GGA-PBEsol run on Li2MoSe4 (space group Fd-3m) finished: lowest ω_opt(Γ) (< 0 if imaginary) = 42.24 cm-1
optPBE-vdW run on Lu2WMo (space group P4mm), -2% biaxial strain in the (100) plane finished: density of electronic states g(E) within roughly 0.2 eV on either side of the Fermi level = 0.815 states/eV per atom, average Fermi velocity = 3.446 10⁵ m/s
r²SCAN run on Mg₂ZrMnN₄ (space group #10) finished: V/N = 10.3 Å³ per atom
r2SCAN+rVV10 run on HfSn₄Se₇Te₃ (space group #156) finished: unit cell dimension a = 3.890 Å, cell length c = 32.13 Å, theoretical density = 6.266 g/cm^3, mean nearest-neighbour distance = 2.762 Å
PET-OMat-S (machine-learned potential) run on Pb₂Zn₆Se₄Te₃S (space group #42) finished: V/N = 28.9 Å³ per atom
AM05 run on Sc₂VAlO₆ (space group #146) finished: density of electronic states g(E) within roughly 0.2 eV on either side of the Fermi level = 0.585 states/eV per atom, spin polarisation near the Fermi level = 100 %, largest on-site spin moment = 1.730 μ_B
DFT-LDA run on LaLuAl₂O₆ (space group #123) finished: calculated minimum vertical band gap = 3.601 eV
DFT-LDA run on ScBiRu2O6 (space group C2/m) finished: density of electronic states g(E) within roughly 0.2 eV on either side of the Fermi level = 0.545 states/eV per atom